Computed values

formula  symmetry  case  method  remark  principal ⁶⁹Ga hyperfine value (smallest in size) [MHz]  principal ⁶⁹Ga hyperfine value (middle in size) [MHz]  principal ⁶⁹Ga hyperfine value (largest in size) [MHz]
wurtzite GaN  P63mc  interstitial Ir, charge 0, spin 1/2, about Cs symmetry, nucleus: Ga with 4 N at 1.91 to 1.96 Å, 4.28 Å from the atom with the most spin  HSE06  the isotropic part lacks core polarization  -10.7  -11.4  -12.4